Computed values

| Formula | Case | Method | Result |
|---|---|---|---|
| w-aluminum nitride | Ge_Al–S_N center, net charge -2 e | DFT-r2SCAN | Bader charge of N (one atom 3.2 Å from the defect's centre) -2.42 e; Bader charge of Al (one atom 3.3 Å from the defect's centre) 2.40 e; Bader charge of Al (mean over 2 atoms 3.4 Å from the defect's centre) 2.41 e; Bader charge of Al (mean over 2 atoms 3.5 Å from the defect's centre) 2.41 e; Bader charge of Al (one atom 3.6 Å from the defect's centre) 2.41 e; Bader charge of N (one atom 3.7 Å from the defect's centre) -2.42 e |
| hexagonal gallium(III) nitride | B_Ga–Be_i center, charge 0, atom: N with 1 B at 1.44 Å, 1 Be at 1.64 Å and 2 Ga at 1.97 Å, 1.4 Å from the defect | DFT-r2SCAN | Bader charge of N (ground state) -2.08 e; change in the Bader charge of N (from the perfect crystal) -0.47 e |